First-principles data

HSE predicts that La on Zr's site next to N on O's site in monoclinic ZrO2 (P21/c) (charge -1, spin 1/2, on the O site with 4 Zr at a mean 2.21 Å, about C1 symmetry, nucleus: Zr with 6 O at 2.06 to 2.26 Å and 1 N at 2.28 Å, 2.28 Å from the atom with the most spin) (remark: this charge is never the stable one) has a quadrupole coupling eQVzz/h of ⁹¹Zr of -17.7 MHz, a field-gradient asymmetry η of 0.78, a net spin on the atom (in its Voronoi cell) of -0.005 electrons, a net s spin on the atom (in its PAW sphere) of -0.002 electrons, a net p spin on the atom (in its PAW sphere) of -0.001 electrons and a net d spin on the atom (in its PAW sphere) of -0.005 electrons.